DFT results

Formula & Space group & Theory & Remark & Highest phonon wavenumber at q = 0 (without LO–TO splitting) [cm-1] \\
\hline
Tl$_4$BaSe$_7$ & Pmn2$_1$ & r²SCAN+rVV10 & without LO-TO splitting & 211 \\